DFT results

RbLi2Au3 (space group P-3m1) / PET-MAD-S 1.6 (machine-learned potential) (remark: doubtful: the cell and its end members may not have kept one structure) / energy of mixing from RbAu and LiAu in the Pm-3m structure 71.89 meV/atom